Simulation summary

BiCdS2Br in C2/m was studied in r²SCAN, where its S 3p-band center vs. VBM (occupied states) equals -2.07 eV, its bromine 4p occupation number per atom equals 5.6 and its Br 4p-band center vs. VBM (occupied states) equals -1.88 eV. Within r2SCAN+U shifted to the HSE06 gap, MgMn3TiO8 in P1 is found to have a computed onset–gap separation (E_onset − E_gap) of 0.42 eV, an optical absorption edge at 10 μm⁻¹ (direct transitions only) of 3.82 eV, an α_dir(589 nm) of 0.00 per μm and a theoretical maximum power conversion efficiency of a 0.5 μm thick solar cell from direct absorption of 7.7 %. Within r²SCAN, K7BaY2B15O30 in R32 is found to have a potassium 3p occupation number per atom of 6.0, a K 3p-band center vs. VBM (occupied states) of -11.25 eV, a barium 5p occupation number per atom of 5.9, a Ba 5p-band center vs. VBM (occupied states) of -10.11 eV, an yttrium 4d occupation number per atom of 1.1 and an Y 4d-band center vs. VBM (occupied states) of -2.53 eV. Rb2CuBr4 in P4/mmm was studied in r2SCAN+U+rVV10, where its maximum spin moment within an atomic sphere equals 0.45 μ_B. tetragonal CuRb2Cl2F4 in I4/mmm, tetragonal was studied in r²SCAN, where its in-plane (ab) electron effective mass equals 22 mₑ and its electron mass parallel to the c-axis equals 0.31 mₑ. Al4Cr2O9 in P-3c1 was studied in r²SCAN, where its mean Cr spin magnetic moment including the spin polarization it induces equals 2.95 μ_B. tetragonal intermetallic CaScIn2 in P4/mmm, tetragonal was studied in r²SCAN, where its average Bader volume per Ca atom equals 15.2 Å^3, its average Bader volume per Sc atom equals 13.7 Å^3 and its average Bader volume per In atom equals 35.6 Å^3. tetragonal europium iron phosphide (EuFe2P2) in I4/mmm, tetragonal was studied in r²SCAN, where its mean atoms-in-molecules (AIM) charge on Eu equals 1.41 e, its mean atoms-in-molecules (AIM) charge on Fe equals 0.43 e and its mean atoms-in-molecules (AIM) charge on P equals -1.14 e.